DFT results

[PBE0-D3(BJ)/SMD//B3LYP-D4] the aqueous cleavage of the Si-O bond of Si(OH)2F-OSi(OH)3 (a cluster model of SiO2) by H2O2 (keeping its O-O bond), 3 further explicit waters, etchant at 1 mol/L, associative path (remark: this method missed its lab check; the change with temperature is unreliable): log10 of the Eyring rate constant per bond (s⁻¹) at 80 °C and 1 M etchant = -0.4
[PBE0-D3(BJ)/SMD//B3LYP-D4] OH⁻-induced Si–O bond scission in Si(CH3)(OH)2–OSi(OH)3 (low-k OSG cluster model) in aqueous solution, 3 further explicit waters, etchant at 1 mol/L, associative path (remark: this method missed its lab check; the change with temperature is unreliable): log10 of the Eyring rate constant per bond (s⁻¹) at 80 °C and 1 M etchant = 3.3